Simulation summary

[HSE06 ΔSCF on r2SCAN+rVV10 geometries] hydroxylated monoclinic ZrO2(-111), with 4.5 bridging OH per nm², surface Zr atom (bonded to 6 O; 1.8 Å below the adsorbate-free surface's top heavy atom) beside reacted HfCp(NMe2)3 (turned into C11H24HfN3 (with H from the slab, on O)), coverage 0.75 per nm² (remark: its lab check passed, but had no case like this; other products may be lower; less sure, as electrons probably drifted into a level that the hole pulls down; less sure for a transition metal in a compound): core-level Zr 3d5/2 binding-energy shift (relative to the substrate's own line) = 0.06 eV
[r2SCAN ΔSCF on r2SCAN+rVV10 geometries] bare α-Al2O3(0001), Zr atom (bonded to 4 Cl, and to 3 O of the surface) of intact adsorbed ZrCl4, coverage 0.73 per nm² (remark: not checked against measurements; less sure, as electrons probably drifted into a level that the hole pulls down; less sure for a transition metal in a compound): core-level Zr 3d5/2 binding-energy shift (relative to Zr bonded to 4 Cl in gaseous ZrCl4) = -1.36 eV, final-state (screening) part of the Zr 3d5/2 shift (relative to Zr bonded to 4 Cl in gaseous ZrCl4) = -1.16 eV